Zr2GeSiSe2 (P-4m2) by r2SCAN → shortest Ge–Si bond length 2.59 Å, shortest Zr–Se bond length 2.78 Å
red-phase sodium cobalt phosphate by r²SCAN+U → shortest P–O bond length 1.52 Å, shortest Co–O bond length 1.97 Å, shortest Na–O bond length 2.34 Å
Ni5Te (C2/m) by r2SCAN → first-neighbor distance r(Ni–Ni) 2.45 Å, shortest Ni–Te bond length 2.53 Å
TlCoOsO6 (P312) by r²SCAN+U → shortest Co–O bond length 1.89 Å, shortest Os–O bond length 1.90 Å, shortest Tl–O bond length 2.33 Å
Pd2Nb5Ta2 (P-1) by r2SCAN → shortest Ta–Nb bond length 2.76 Å, shortest Nb–Pd bond length 2.77 Å, first-neighbor distance r(Nb–Nb) 2.79 Å
AgYSrS3 (Pnma) by r2SCAN → shortest Ag–S bond length 2.48 Å, shortest Y–S bond length 2.77 Å, shortest Sr–S bond length 2.98 Å
Ag4ClF3 (Pmmn) by r2SCAN → shortest Ag–F bond length 2.33 Å, shortest Ag–Cl bond length 2.55 Å
ZnCuAs2O7 (P21/c) by r²SCAN+U → shortest As–O bond length 1.65 Å, shortest Cu–O bond length 1.93 Å, shortest Zn–O bond length 2.01 Å
Al5Zn (Amm2) by r2SCAN → first-neighbor distance r(Al–Al) 2.78 Å, shortest Zn–Al bond length 2.78 Å
C9H12CuN2O7 (P-1) by r²SCAN+rVV10 → shortest H–O bond length 0.98 Å, shortest N–H bond length 1.02 Å, shortest H–C bond length 1.08 Å, shortest C–O bond length 1.25 Å, shortest N–C bond length 1.31 Å, shortest Cu–O bond length 1.92 Å
C14H30N2O14 (P-1) by r²SCAN+rVV10 → shortest H–O bond length 0.97 Å, shortest H–N bond length 1.04 Å, shortest C–H bond length 1.08 Å, shortest C–O bond length 1.23 Å
VSc3Mg2S8 (R-3m) by r2SCAN → shortest Mg–S bond length 2.42 Å, shortest V–S bond length 2.49 Å, shortest Sc–S bond length 2.56 Å
InPb2KBr6 (R3) by r²SCAN+rVV10 → shortest Pb–Br bond length 2.98 Å, shortest K–Br bond length 3.25 Å, shortest In–Br bond length 3.31 Å
C7H13Br3OTe (P-1) by r²SCAN+rVV10 → shortest Te–Br bond length 2.64 Å
C2H6ClN5 (P212121) by r²SCAN+rVV10 → shortest H–N bond length 1.03 Å, shortest C–H bond length 1.08 Å, shortest C–N bond length 1.31 Å, shortest H–Cl bond length 2.26 Å
PuCaO4 (R-3m) by r²SCAN+U → shortest Pu–O bond length 1.94 Å, shortest Ca–O bond length 2.39 Å
Y2MgIr5B2 (P4/mbm) by r2SCAN → shortest Ir–B bond length 2.21 Å, shortest Y–B bond length 2.74 Å, shortest Mg–Ir bond length 2.76 Å
IrNa3Cl7 (Cm) by r²SCAN+rVV10 → shortest Ir–Cl bond length 2.31 Å, shortest Na–Cl bond length 2.58 Å
NbCeO4Cl (C2/m) by r2SCAN → shortest Nb–O bond length 1.82 Å, shortest Ce–O bond length 2.21 Å, shortest Ce–Cl bond length 2.84 Å
BaPd3As (P4/nmm) by r2SCAN → shortest Pd–As bond length 2.46 Å, shortest Ba–Pd bond length 3.23 Å
TlKCs2Br6 (Fm-3m) by r²SCAN+rVV10 → shortest Tl–Br bond length 2.73 Å, shortest K–Br bond length 3.05 Å, shortest Cs–Br bond length 4.09 Å
Zr3Nb (Cmcm) by r2SCAN → shortest Zr–Nb bond length 2.96 Å, first-neighbor distance r(Zr–Zr) 3.05 Å
Cu2AgGa (Pmmn) by r2SCAN → shortest Cu–Ga bond length 2.55 Å, shortest Cu–Ag bond length 2.72 Å
ordered ScIn0.5Al0.5 (P4/mmm) by r2SCAN → shortest Sc–Al bond length 2.99 Å, first-neighbor distance r(In–In) 3.12 Å
Ga3Mn2Cr4C3 (C2/c) by r2SCAN → shortest Cr–C bond length 1.97 Å, shortest Mn–C bond length 2.04 Å, shortest Mn–Ga bond length 2.62 Å
IrRh2Mg3Y3 (P-62m) by r2SCAN → shortest Mg–Ir bond length 2.69 Å, shortest Mg–Rh bond length 2.80 Å, shortest Y–Ir bond length 2.96 Å
Ni2MoSi2 (P4/mbm) by r2SCAN → shortest Ni–Si bond length 2.36 Å, shortest Mo–Si bond length 2.57 Å
AmBa2B6O12 (R-3) by r2SCAN → shortest B–O bond length 1.32 Å, shortest Am–O bond length 2.53 Å, shortest Ba–O bond length 2.78 Å
FeMnLiF6 (P321) by r²SCAN+U → shortest Fe–F bond length 1.93 Å, shortest Li–F bond length 1.99 Å, shortest Mn–F bond length 2.08 Å
C13H15FN2O2 (C2/c) by r²SCAN+rVV10 → shortest H–O bond length 0.98 Å, shortest H–N bond length 1.02 Å, shortest C–H bond length 1.08 Å, shortest C–N bond length 1.32 Å, first-neighbor distance r(C–C) 1.37 Å, shortest H–F bond length 1.59 Å
C18H13BrN2O2 (Pc) by r²SCAN+rVV10 → shortest C–Br bond length 1.90 Å
ZnAuLa (P-6m2) by r2SCAN → shortest Au–Zn bond length 2.66 Å, shortest La–Zn bond length 3.27 Å